[one-shot HSE06 on r²SCAN+rVV10 orbitals and geometries] free-standing ZrO₂ slab (parent phase: monoclinic P21/c, orientation: (1̄11), cation layers: 6), bare, doped with 1 Ge for Zr per 44 Å² cell, dopants in the outermost cation layer (remark: the same calculation in r2SCAN+rVV10 missed its lab check): segregation energy from the film's middle (negative if favorable) = -0.434 eV per Ge
[PBEsol on r²SCAN+rVV10 geometries] slab model of the orthorhombic Pca21 Hf₀.₅Zr₀.₅O₂ (100) surface (free-standing, 6 cation layers), polar axis c, Hf and Zr in alternate planes, 1×2 cell, bare, doped with 1 Ge for Hf per 51 Å² cell, dopants in the outermost cation layer at the face with the lower vacuum level before doping (remark: the same calculation in r2SCAN+rVV10 missed its lab check; the doped film is only metastable; includes the doped film's leaving its phase with the dopants in the middle): segregation energy from the film's middle (negative if favorable) = -0.494 eV per Ge